Simulation summary

Calculations on an O atom (bonded to 2 Ga and 1 Zn; 2.99 Å from the defect) at interstitial H (charge -1; as a hydroxyl; nearest metals Ga at 2.4 Å, Zn at 2.5 Å, Ga at 2.5 Å, Zn at 2.7 Å and Zn at 2.8 Å) in amorphous InGaZnO4 (cooled at 3 K/ps) with r²SCAN (remark: not checked against measurements; a learned potential made the glass; it may ionize in a larger cell; metals trap two of the electrons, and in HSE06 such forms are almost never as stable as charge +1; includes a lasting rearrangement of the glass; without the cell's charged background, about 0.2 eV higher per unit of positive charge; with the core hole its sign may differ) yield an O 1s binding energy shift without final-state effects, relative to the O average in the defect-free film of -0.04 eV and an initial-state O 1s core-level binding energy shift relative to the same atom in the defect-free structure of -0.08 eV.